Computed values

With r²SCAN with a full core hole, we obtain for an O atom (neighbours Zn at 1.90 Å (which has 4 O), In at 2.08 Å (5 O), In at 2.15 Å (6 O), In at 2.28 Å (6 O)) in amorphous oxide with a metal composition of In:Ga:Zn = 2:1:3 (sample 3, generated by quenching, no defect introduced, smeared by 1 eV, energy axis anchored to the peak position measured for ZnO) (remark: such values missed their lab check; a learned potential made the glass) an oxygen K-edge absorption peak energy (5th of 5 peaks) of 546.1 eV.